DFT results

According to r2SCAN, ZnCd3Se4 (P-43m) has an incompressibility of 55 GPa.
According to r2SCAN, hexagonal ReSiTi (P6̄2m) (+3% uniaxial strain along [0001]) (remark: without LO-TO splitting) has a highest phonon wavenumber at q = 0 (without LO–TO splitting) of 475 cm⁻¹.